First-principles data

At the TM level, Mg₂InN (space group R3̄m, No. 166) shows a density of electronic states g(E) within roughly 0.2 eV on either side of the Fermi level of 0.282 states/eV per atom.
At the r²SCAN level, Ta3V5Mo4Os4 (space group P-43m) shows a density of electronic states g(E) within roughly 0.4 eV on either side of the Fermi level of 0.444 states/eV per atom and an enthalpy of mixing ΔH_mix from the Fm3̄m end members Ta₂MoOs and V₂MoOs of 43.97 meV per atom.
At the HSE06 level, a (010) slab of Pd₅Se₄ (space group P2₁/c, No. 14) (d_slab = 4.6 Å) shows a work function of 5.42 eV.
According to PBEsol, vanadium replacing iridium in L12 TiIr₃ (on 1 of 24 sublattice sites) has a substitution energy of 0.49 eV.
According to r²SCAN, a (100) slab of CuIn₅ (space group I4/mcm, No. 140) (d_slab = 10.4 Å) has a work function of 4.11 eV.
At the optPBE-vdW level, a (001) slab of TaW₂Mo₈ (space group C2/m, No. 12) (d_slab = 5.9 Å) (remark: doubtful: it includes the strain energy of another functional's geometry) shows a specific surface energy of 3.38 J/m².
At the LDA level, a (110) slab of Ge₃C₂ (space group Imm2, No. 44) (d_slab = 4.9 Å) shows a density of electronic states g(E) within roughly 0.2 eV on either side of the Fermi level of 0.283 states/eV per atom.
According to MS1, a (010) slab of barium disilicide (BaSi₂) (space group C2/m, No. 12) (d_slab = 4.2 Å) has a density of electronic states g(E) within roughly 0.2 eV on either side of the Fermi level of 0.174 states/eV per atom.